Calculated properties

When the Sn-on-Ni substitutional defect at a CsCl-type NiAl Σ5 (310)[001] symmetric tilt CSL boundary (boundary loaded with 1.29 solute atoms per nm²) is calculated with DFT-PBEsol (remark: not checked against measurements), the minimum E_seg with respect to an equivalent bulk NiAl site (negative if bound) is -1.79 eV.